Simulation summary

AlH(CH3)2* → Al(CH3)2* + H* step on a η2-CuAl(001) slab with Al/Cu termination, Miller indices referred to axes b < c < a by rev-vdW-DF2 -> r(Al···H) of the scissile bond in the transition structure 2.62 Å, modulus of the imaginary harmonic frequency of the transition structure on a rigid slab 362 1/cm, net QTAIM charge on the adsorbate in the transition state -0.20 e, zero-point energy contribution to the forward activation barrier -0.08 eV
AlHCl2(a) → AlCl2(a) + H(a) on the Al-terminated (10-11) face of Ni2Al3 by rev-vdW-DF2 -> r(Al···H) of the scissile bond in the transition structure 3.33 Å, modulus of the imaginary harmonic frequency of the transition structure on a rigid slab 36 1/cm, net QTAIM charge on the adsorbate in the transition state -1.48 e, zero-point energy contribution to the forward activation barrier -0.02 eV
reaction AlH2(MeCp)* → AlH(MeCp)* + H* on Al-terminated D023-ZrAl3(110) by rev-vdW-DF2 -> r(Al···H) of the scissile bond in the transition structure 3.20 Å, modulus of the imaginary harmonic frequency of the transition structure on a rigid slab 369 1/cm, net QTAIM charge on the adsorbate in the transition state -1.42 e, zero-point energy contribution to the forward activation barrier -0.07 eV
reaction AlH(dmap)* → Al(dmap)* + H* on Al-terminated NiAl(100), dmap: 1-dimethylamino-2-propoxide by rev-vdW-DF2 -> r(Al···H) of the scissile bond in the transition structure 3.16 Å, modulus of the imaginary harmonic frequency of the transition structure on a rigid slab 450 1/cm, zero-point energy contribution to the forward activation barrier -0.07 eV
AlH2I* → AlHI* + H* on θ-CuAl2(101) (Al/Cu-terminated) by rev-vdW-DF2 -> r(Al···H) of the scissile bond in the transition structure 2.32 Å, modulus of the imaginary harmonic frequency of the transition structure on a rigid slab 83 1/cm, net QTAIM charge on the adsorbate in the transition state -0.48 e, zero-point energy contribution to the forward activation barrier -0.05 eV
reaction AlH(acac)* → Al(acac)* + H* on Al/Ru-terminated RuAl(110), acac: acetylacetonate by rev-vdW-DF2 -> r(Al···H) of the scissile bond in the transition structure 2.55 Å, modulus of the imaginary harmonic frequency of the transition structure on a rigid slab 421 1/cm, net QTAIM charge on the adsorbate in the transition state 0.89 e, zero-point energy contribution to the forward activation barrier -0.05 eV